Task: estimate the r2SCAN+rVV10 with HSE06 band edges result for an AgGaS$_2$(101) [I-42d]/GeTe(11-20) [R3m] junction.
Answer: VBM of AgGaS$_2$ relative to GeTe -1.38 eV and CBM of AgGaS$_2$ relative to GeTe 0.19 eV

Q: What does r2SCAN+rVV10 with HSE06 band edges give for an AgCl(100) [Fm-3m]/As$_2$Te$_3$(100) [C2/m] junction?
A: The VBM of AgCl relative to As$_2$Te$_3$ is -0.73 eV and the CBM of AgCl relative to As$_2$Te$_3$ is 0.96 eV.

Q: What does r2SCAN+rVV10 with HSE06 band edges give for I-42d CuGaTe2(110) on F-43m InAs(110)?
A: The VBM of CuGaTe$_2$ relative to InAs is 0.22 eV.

Q: What does r2SCAN+rVV10 with HSE06 band edges give for a BAs(110) [F-43m]/InGaZnO$_4$(11-20) [R3m] junction?
A: The VBM of BAs relative to InGaZnO$_4$ is 2.46 eV and the CBM of BAs relative to InGaZnO$_4$ is 1.23 eV.

Task: estimate the r2SCAN+rVV10 with HSE06 band edges result for a BN(100) [F-43m]/KNiF$_3$(100) [Pm-3m] junction.
Answer: VBM of BN relative to KNiF$_3$ 2.11 eV and CBM of BN relative to KNiF$_3$ 1.66 eV

Task: estimate the r2SCAN+rVV10 with HSE06 band edges result for a ZnSb(010) [Pbca]/KNdTe$_2$(0001) [R-3m] junction (remark: 4f levels left out).
Answer: VBM of ZnSb relative to KNdTe$_2$ -0.70 eV

Q: What does r2SCAN+rVV10 with HSE06 band edges give for a GaAs(100) [F-43m]/CdSnP$_2$(100) [I-42d] junction, coincidence cell 3 (remark: not checked against measurements)?
A: The VBM of GaAs relative to CdSnP$_2$ is 0.34 eV and the CBM of GaAs relative to CdSnP$_2$ is 0.44 eV.

Q: What does r2SCAN+rVV10 with HSE06 band edges give for a CdZnTe$_2$(112) [P-4m2] [zincblende (110)]/InAs(110) [F-43m] junction, coincidence cell 2 (remark: not checked against measurements)?
A: The VBM of CdZnTe$_2$ relative to InAs is -0.13 eV and the CBM of CdZnTe$_2$ relative to InAs is 1.11 eV.

Q: What does r2SCAN+rVV10 with HSE06 band edges give for a RbF(100) [Fm-3m]/La$_3$TaO$_7$(100) [Cmcm] junction?
A: The VBM of RbF relative to La$_3$TaO$_7$ is -2.87 eV and the CBM of RbF relative to La$_3$TaO$_7$ is -0.06 eV.

Q: What does r2SCAN+rVV10 give for F-43m CdSe(110) on F-43m CuI(110) (remark: not checked against measurements)?
A: The VBM of CdSe relative to CuI is -1.16 eV and the CBM of CdSe relative to CuI is -1.78 eV.

Q: What does r2SCAN+rVV10 give for a GaP(100) [F-43m]/InGaP$_2$(001) [P-4m2] [zincblende (100)] junction, coincidence cell 3 (remark: not checked against measurements)?
A: The VBM of GaP relative to InGaP$_2$ is -0.13 eV and the CBM of GaP relative to InGaP$_2$ is 0.26 eV.

Q: What does r2SCAN+rVV10 with HSE06 band edges give for a MgGeAs$_2$(110) [I-42d]/CdSnP$_2$(110) [I-42d] junction (remark: not checked against measurements)?
A: The VBM of MgGeAs$_2$ relative to CdSnP$_2$ is 0.03 eV and the CBM of MgGeAs$_2$ relative to CdSnP$_2$ is 0.34 eV.

Q: What does r2SCAN+rVV10 with dielectric-dependent hybrid r2SCAN band edges give for P-4m2 AlGaAs2(100) [zincblende (110)] on P-4m2 AlInP2(100) [zincblende (110)] (remark: not checked against measurements)?
A: The VBM of AlGaAs$_2$ relative to AlInP$_2$ is 0.43 eV and the CBM of AlGaAs$_2$ relative to AlInP$_2$ is -0.09 eV.

Task: estimate the r2SCAN+rVV10 with HSE06 band edges result for a CdSe(100) [F-43m]/NdSF(001) [P4/nmm] junction (remark: 4f levels left out).
Answer: VBM of CdSe relative to NdSF 1.46 eV and CBM of CdSe relative to NdSF 0.80 eV

Task: estimate the r2SCAN+rVV10 with dielectric-dependent hybrid r2SCAN band edges result for an AgGaTe$_2$(103) [I-42d]/AgAlTe$_2$(103) [I-42d] junction, coincidence cell 3 (remark: not checked against measurements).
Answer: VBM of AgGaTe$_2$ relative to AgAlTe$_2$ 0.38 eV and CBM of AgGaTe$_2$ relative to AgAlTe$_2$ -0.75 eV

Q: What does r2SCAN+rVV10 give for a MgSiAs$_2$(001) [I-42d]/BeTe(100) [F-43m] junction, coincidence cell 2 (remark: not checked against measurements)?
A: The VBM of MgSiAs$_2$ relative to BeTe is -0.46 eV and the CBM of MgSiAs$_2$ relative to BeTe is -1.05 eV.